| formula | space group | functional | remark | energy of mixing from Ca2ScAg4Ge3 and Sr2ScAg4Ge3 in the P-4m2 structure [meV/atom] |
|---|---|---|---|---|
| orthorhombic ordered Sr<sub>0.5</sub>Ca<sub>1.5</sub>ScAg<sub>4</sub>Ge<sub>3</sub> | Fmm2, orthorhombic | HSE06 | doubtful: it includes the strain energy of another functional's geometry | 2.153 |